DFT results

Compound	Space group	Case	Method	Remark	Result
cyclo[C(CC)CHCHCHCH] adsorbed on the Mo(110) surface bearing 10.7 O per nm²	-	periodic surface cell of 1.12 square nanometres	r2SCAN+rVV10//rev-vdW-DF2	the same calculation in rev-vdW-DF2 missed its lab check on clean surfaces; the layer rearranges into a higher form than its reference, and a lower one may exist; the layer has a lower arrangement that the search missed	formation energy relative to CH4(g) and H2(g) 9.10 eV; ΔE_ads relative to the clean surface (positive = weaker adsorption) 2.53 eV
the transition state of the gas-phase protolysis MoOCl3I + HI → MoOCl2I2 + HCl	-	singlet path	ωB97X-D3(BJ)	-	length of the forming H–Cl bond 1.88 Å; MBO of the forming H–Cl bond 0.20
hydroxylated (0001) surface of wurtzite ZnO with 5.6 bridging OH groups per nm²	-	Cl atom (bonded to Al, and to Zn of the surface; Cl-Al 2.46 Å, Cl-surface Zn 2.63 Å) of intact adsorbed AlCl3, adsorbed at an areal density of 0.92/nm²	HSE06 ΔSCF on r2SCAN+rVV10 geometries	not checked against measurements; the slab has an unscreened polarization field; partly dissociated, with a bond stretched by over 18%; at best metastable, as a reacted form is lower; a bond of the surface opens	Cl 2p3/2 core-electron binding energy shift (ΔCEBE) relative to Cl bound to Al in an isolated AlCl3 molecule -5.13 eV
zinc-blende ZnS	F-43m	substitutional Hf impurity at the Zn site (Hf(Zn)), each chemical potential set to the energy per atom of the pure element	r2SCAN with HSE06 band edges	not checked against measurements	formation energy with the Fermi level at midgap 0.00 eV; q minimizing the formation energy E_f(q) at EF = Eg/2 above the VBM 2 e
ordered Hf0.5Zr0.5O2	Pc	Sr-W pair (Sr(Hf)–W(Hf)), polar orthorhombic phase, Hf and Zr in alternate (001) planes, charge -2, spin 1, about C1 symmetry, nucleus: W with 7 O at 2.00 to 2.20 Å, part of the defect and with the most spin	r2SCAN on HSE06 geometries	transition-metal guests' couplings missed their lab check; the orbital term is left out, and may be large; the isotropic part lacks core polarization; in a test radical the isotropic part was over 25% off the all-electron value	dipolar hyperfine constant T(¹⁸³W) (A∥ = A_iso + 2T) 6.88 MHz
Al/P co-substituted Pca2₁ Hf0.5Zr0.5O2 (Al on 3.12% of cation sites, P on 3.12% of cation sites)	-	0 GPa, Hf15Zr15AlPO64 quasirandom supercell, single configuration	r2SCAN+rVV10	not checked against measurements	mean optical dielectric constant 4.75
bare Pt(111)	-	reaction CoCp(CO)2 → Co(C5H5)(CO)* + CO* (dissociative adsorption), 1.07 nm² cell	transition-state theory on r2SCAN+rVV10	this method missed its lab check on barriers; a structure isn't fully relaxed; its electronic state is in doubt	log10 of the rate constant in s⁻¹ from the adsorbed state at 100 °C 9.4; log10 of the rate constant in s⁻¹ from the adsorbed state at 200 °C 10.1; log10 of the rate constant in s⁻¹ from the adsorbed state at 300 °C 10.6; log10 of the rate constant in s⁻¹ from the adsorbed state at 400 °C 11.0
non-crystalline In-Ga oxide of metal composition In:Ga = 1:5	-	O atom (bonded to 3 Ga; 3.58 Å from the defect) at an O vacancy (charge 0; the missing O was bonded to 3 Ga; nearest metals Ga at 1.5 Å, Ga at 1.8 Å, Ga at 2.4 Å, Ga at 2.9 Å and In at 3.6 Å)	r²SCAN	such values missed their lab check; a learned potential made the glass	¹⁷O quadrupole coupling C_Q (eQV_zz/h) 4.68 MHz; quadrupolar asymmetry 0.41
non-crystalline Ga-Zn oxide of metal composition Ga:Zn = 1:1	-	H on metal at interstitial H (charge -1)	r²SCAN	such values missed their lab check, which had only other elements; a learned potential made the glass; some sites aren't minima in HSE06; some sites include a lasting rearrangement of the glass; most sites probably have a lower form	²H quadrupole coupling constant magnitude C_Q averaged over the 19 sites where the ²H bonds to 2 Zn 0.059 MHz
Ag→Rh substitution (Ag in place of Rh) at the Σ3 (111)[1-10] symmetric tilt GB in CsCl-structure RhAl	-	0.61 nm² per solute atom	GGA-PBEsol	not checked against measurements; the fracture surfaces are metastable	Rice-Wang strengthening energy per solute atom (positive = strengthening, negative = embrittling), solute in its most stable site on either fracture surface -1.66 eV
reaction NiCp(NO)* → Ni(NO)* + (Cp)* on Ni-terminated δ-Ni2Si(100) (axes b < a < c)	-	-	r2SCAN+rVV10//rev-vdW-DF2	the same calculation in rev-vdW-DF2 missed its lab check; an adsorbate's ring lies on the surface, and has nearly left its metal	forward activation barrier from the adsorbed reactant 1.20 eV
cubic OsAl	Pm-3m	vacancy-mediated migration of Cu, substitutional on the Al site, paired with V_Al	PBEsol on r2SCAN geometries	not checked against measurements; an upper bound; a lower path may be missing; activation energies built on it missed their lab check	Em (3D) 3.30 eV; energy of the highest solute–vacancy exchange transition state above the lowest-energy solute–vacancy pair 1.30 eV
4H-SiC(0001) with an overlayer of Al2O3	-	Si atom (bonded to 1 H at 1.79 Å and 4 C at 1.90 to 1.95 Å; bonded to the added H; 5.8 Å into the 4H-SiC from the interface at the Si face (0001) of 4H-SiC) at interstitial H (charge -1; 5.2 Å into the 4H-SiC from the interface at the Si face (0001) of 4H-SiC) in a stack	HSE06 ΔSCF	atoms' shifts narrowly missed their lab check; one small model of the interface; the frozen core made Si's shifts 12% too large in test molecules	shift in the silicon 2p core-electron binding energy from its mean inside the pristine 4H-SiC -0.52 eV
reaction Ti(CH3)2Cp2* → Ti(CH3)Cp2* + CH3* on Si/Ti-terminated C54-TiSi2(131) (axes a < b < c)	-	-	rev-vdW-DF2	the barrier may be too low, as DFT didn't follow the whole path	TS Ti···C distance (bond cleavage) 3.60 Å; abs(ν_imag) at the TS, rigid slab 52 cm⁻¹; q_ads(TS), net Bader charge -0.44 e; ZPVE correction to the forward barrier height -0.07 eV
non-crystalline In-Zn oxide of metal composition In:Zn = 1:3	-	In atom (bonded to 4 O; 3.70 Å from the defect) at an O vacancy (charge +2; the missing O was bonded to 4 Zn; nearest metals Zn at 1.9 Å, Zn at 2.1 Å, Zn at 2.4 Å, Zn at 2.9 Å and Zn at 2.9 Å)	r²SCAN	such values missed their lab check, which had only other elements; a learned potential made the glass	¹¹⁵In quadrupole coupling C_Q (eQV_zz/h) -239 MHz; quadrupolar asymmetry 0.61
hydroxylated α-cristobalite SiO2(101) (single silanols, 4.9 OH/nm²)	-	O atom (in C3H9O4Si; bonded to O and C) of the adsorbed product of the step O-SiHMe(OEt)* + O3 → O-SiH(OEt)(OOOMe)* (earlier: SiHMe(OEt)2 binds at O-H and loses OEt as EtOH), adsorbed at an areal density of 0.61/nm²	HSE06 ΔSCF on r2SCAN+rVV10 geometries	its lab check passed, but had no case like this; the product may have lower forms; less sure, as electrons probably drifted into a level that the hole pulls down	EB(O 1s) (adsorbate-free surface E_vac = 0, calibrated to one experimental line) 539.72 eV; O 1s core-level shift with respect to the substrate line 1.77 eV